Calculated properties

IrLaSi₃ (I4mm), neutral Ir vacancy defect (Vac_Ir), 45-atom cell, μi = μi(pure element); PET-OMAD-S (machine-learned potential); formation enthalpy 3.52 eV
Y2Zr2O7 (Fd-3m), neutral Zr vacancy, 44-atom cell; B3LYP; calculated highest occupied to lowest unoccupied eigenvalue gap 0.000 eV; cell spin magnetic moment 4 μB; largest atomic spin magnetic moment 0.598 μB